First-principles data

With LDA, we obtain for Ge2PBr [Pmn21] (remark: doubtful: the k-points may have missed a band edge, or a crossing of bands) an electron effective mass m* of 0.27 m0.
With GGA-PBE, we obtain for AgI$_{2}$LiO$_{6}$ [#143] an electron effective mass m* of 1.19 m0.
Calculations on NaLiS3 [Cmc21] with GGA-PBEsol (remark: doubtful) yield an electron effective mass m* of 0.41 m0.
Calculations on a 2D sheet of BiSSbTe$_{2}$ with SCAN yield an electron effective mass m* of 0.11 m0.
With PBE+D3(BJ)+SOC, we obtain for Cd3 S1 Se1 Te1 [Imm2] (remark: doubtful: the gap is so narrow that the bands may be inverted) an electron effective mass m* of 0.05 m0.
Calculations on a 2D sheet of MgPb$_{3}$I$_{8}$ (magnesium lead iodide) [#10] (2 layers thick) with revPBE+D3(BJ) yield an electron effective mass m* of 0.30 m0.
Calculations on As1 Lu2 O8 V1 [I-4m2] with LDA+U yield an electron effective mass m* of 2.11 m0.
Calculations on BaH2GeO4 [I-42d] with WC yield an electron effective mass m* of 0.42 m0.
With GGA-PBEsol, we obtain for Zr$_{2}$Co$_{2}$BiSb (zirconium cobalt bismuth antimonide) [#115] an electron effective mass m* of 1.62 m0.
Calculations on a 2D sheet of B$_{6}$C$_{3}$SSe$_{2}$ with LDA yield an electron effective mass m* of 0.47 m0.
Calculations on a 2D sheet of 3R-molybdenum diselenide (5 layers thick) with LDA yield an electron effective mass m* of 0.64 m0.
With rev-vdW-DF2, we obtain for a 2D sheet of ordered MoS$_{1.5}$Se$_{0.5}$ [#11] (layer count 1) an electron effective mass m* of 0.53 m0.
Calculations on GeO$_{12}$SnTi$_{4}$ [#21] with GGA-PBEsol yield an electron effective mass m* of 2.44 m0.
Calculations on NiV$_{2}$O$_{6}$ (nickel metavanadate) [#12] with LDA (remark: doubtful) yield an electron effective mass m* of 3.47 m0.
With GGA-PBEsol, we obtain for SrBiSbO6 [P312] an electron effective mass m* of 0.43 m0.
With r2SCAN+D3(BJ), we obtain for a 2D sheet of CdCl$_{2}$ (cadmium chloride) [#166] (5 layers thick) an electron effective mass m* of 0.38 m0.
With GGA-PBE, we obtain for a sheet of CrOCl [Pmmn] (1 layer) an electron effective mass m* of 1.03 m0.
Calculations on HfZrS4 [P2/m] with PBE+D3(BJ) (remark: doubtful) yield an electron effective mass m* of 0.55 m0.
With r²SCAN, we obtain for Ge2SeTe [Cm] (remark: doubtful) an electron effective mass m* of 0.21 m0.
Calculations on a 2D sheet of WS$_{2}$ (tungsten disulfide) [#194] (4 layers thick) with PBE+D3(BJ) yield an electron effective mass m* of 0.55 m0.
Calculations on Pb$_{4}$Se$_{3}$SnTe$_{2}$ [#160] with GGA-PBE (remark: doubtful) yield an electron effective mass m* of 0.13 m0.
Calculations on CsTl$_{3}$Pb$_{4}$Br$_{12}$ (cesium thallium lead bromide) [#6] with revPBE yield an electron effective mass m* of 0.49 m0.
Calculations on Cs$_{2}$KScH$_{6}$ (cesium potassium scandium hydride) [#225] with GGA-PBEsol yield an electron effective mass m* of 0.76 m0.
Calculations on ordered GaP$_{0.4}$As$_{0.6}$ [#44] with rSCAN yield an electron effective mass m* of 0.08 m0.